* tetragonal TaNbO5 (I41md, no. 109): r2SCAN ΔH_f -2.98 eV/atom
* cubic ScRu2Al (Fm-3m, no. 225): r2SCAN incompressibility 180 GPa
* orthorhombic Ba2Ga (Pnma, no. 62): r²SCAN+rVV10 ΔH_f -0.32 eV/atom
* orthorhombic LaSn (Pnma, no. 62): r2SCAN volume per atom 32.3 Å³/atom
* orthorhombic LiTl3Ag2Mg2Hg2S10 (C222, no. 21): r2SCAN rigidity modulus 15 GPa, Young's modulus of elasticity 42 GPa
* Er8WMo7O24 (P21/c): r²SCAN+U (remark: 4f moments left out) net spin moment 0.00 μ_B/atom
* monoclinic Ti(NO3)4 (P21/c, no. 14): r²SCAN+rVV10 net spin moment 0.00 μ_B/atom
* orthorhombic PdF2 (Pbca, no. 61): HSE06 net spin moment 0.00 μ_B/atom
* CsCl-type CsI (Pm-3m): G0W0@r²SCAN theoretical E_g (G0W0) 6.33 eV; vs measured: band gap 6.3 eV (B2 (CsCl-type))
* Au2Ti7N6 (P-3m1), (0001) surface: r2SCAN workfunction 4.27 eV
* tetragonal TiGaAlGe (112) surface (P4/nmm, no. 129): LDA workfunction 4.52 eV
* trigonal CuNb8Si2S16F6 (P-3m1, no. 164): vdW-DF3-opt2 energy of exfoliation 8.2 meV Å⁻²